First-principles data

With PET-OMat-S (machine-learned potential), we obtain for orthorhombic GaIn4AsP4 (Imm2, No. 44) (remark: without LO-TO splitting) a highest phonon wavenumber at q = 0 (without LO–TO splitting) of 327 cm^-1.
With PET-OMat-S (machine-learned potential), we obtain for orthorhombic Cd3HgO4 (Pmmm, No. 47) (+3% [010] uniaxial strain) (remark: without LO-TO splitting) a highest phonon wavenumber at q = 0 (without LO–TO splitting) of 382 cm^-1.